Calculated properties

Crystal  Space group  Method  Field gradient Vzz (Si) [×10²¹ V/m²]
SnPt$_5$Si  P4/mmm, No. 123  DFT (r2SCAN)  0.47